{"formula": "(H3O)C2O2Cl2F·5H2O", "sg": "P-1", "xc": "r2SCAN+rVV10", "enthalpy of formation [eV atom⁻¹]": -1.0}
{"formula": "orthorhombic Sr-Pd-Al compound SrPd2Al3", "sg": "Cmcm, no. 63", "xc": "r²SCAN", "450 nm reflectance [%]": 48, "550 nm reflectance [%]": 51, "633 nm reflectance [%]": 50, "650 nm reflectance [%]": 51}
{"formula": "tetragonal Cu3SiS4", "sg": "I-42m, no. 121", "xc": "r²SCAN", "remark": "metallic, and in good metals electrons carry most of the heat", "electronic heat conductivity λe at room temperature by the Wiedemann–Franz–Lorenz law [W/mK]": 12, "ratio of bulk to shear moduli (K/G)": 2.65, "compressional wave velocity [km/s]": 5.73, "vt [km/s]": 2.87, "vm [km/s]": 3.22, "Debye temperature TD [K]": 370, "glass limit of κ_lat [W/mK]": 0.95}
{"formula": "tetragonal yttrium nickel palladium arsenide (Y2Ni3PdAs4)", "sg": "P-4m2, no. 115", "xc": "r²SCAN", "σ_abs/V for a small spherical nanoparticle in water at λ = 400–700 nm [μm²/μm³]": 17, "σ_abs/V for a small spherical nanoparticle in water at λ = 700–1350 nm [μm²/μm³]": 6.5}
{"formula": "trigonal lithium ytterbium aluminum chloride (LiYbAlCl6)", "sg": "P-31c, no. 163", "xc": "r²SCAN", "nearest-neighbour Al–Cl distance [Å]": 2.34, "nearest-neighbour Li–Cl distance [Å]": 2.52, "nearest-neighbour Yb–Cl distance [Å]": 2.76}
{"formula": "pentlandite-type Co8RhS8", "xc": "HSE", "calculated Eg [eV]": 0.0}
{"formula": "trigonal praseodymium cobalt iridium oxide (PrCoIrO6)", "sg": "P312, no. 149", "xc": "r2SCAN+U", "in-plane (ab) electron effective mass [mₑ]": 8.1}
{"formula": "NbVMo2", "sg": "Fm-3m", "xc": "r²SCAN", "σ_abs/V for a small spherical nanoparticle in water at λ = 400–700 nm [μm²/μm³]": 11, "σ_abs/V for a small spherical nanoparticle in water at λ = 700–1350 nm [μm²/μm³]": 3.9}
{"formula": "CsRbAs2S4", "sg": "C2", "xc": "r2SCAN+rVV10", "energy separation between the two highest valence bands [eV]": 0.18}
{"formula": "monoclinic Pt-Ga compound Pt3Ga4", "sg": "C2/m, no. 12", "xc": "r²SCAN", "calculated Eg [eV]": 0.0}
{"formula": "monoclinic lanthanum titanium telluride (LaTiTe3)", "sg": "C2/m, no. 12", "xc": "r2SCAN+rVV10", "nearest-neighbour Ti–Te distance [Å]": 2.78, "nearest-neighbour La–Te distance [Å]": 3.22}
{"formula": "monoclinic V-Ni-Pt compound V2Ni4Pt3", "sg": "C2/m, no. 12", "xc": "r²SCAN", "enthalpy of formation [eV atom⁻¹]": -0.3}
{"formula": "KInPuCl5", "sg": "P-1", "xc": "r2SCAN+U", "energy above the ground-state hull [meV atom⁻¹]": 47, "density ρ [g/cm3]": 3.53}
{"formula": "tetragonal K-In compound KIn4", "sg": "I4/mmm, no. 139", "xc": "r²SCAN", "compression modulus [GPa]": 32}
{"formula": "tetragonal Hf-Cr-Zn compound Hf2CrZn", "sg": "P4/mmm, no. 123", "xc": "r²SCAN", "color coordinate L*": 76, "CIELAB a*": 2, "CIE 1976 b* coordinate": 0.00, "colour coordinate C* (CIELAB)": 2}
{"formula": "tetragonal Zr-Mn-Fe compound Zr5Mn4Fe", "sg": "P4/mmm, no. 123", "xc": "r²SCAN", "modulus of rigidity [GPa]": 31.7, "Young's modulus E [GPa]": 84.1, "Poisson ratio": 0.33, "density ρ [g/cm3]": 6.54, "modulus of hydrostatic compression [GPa]": 79.3, "AU": 0.96}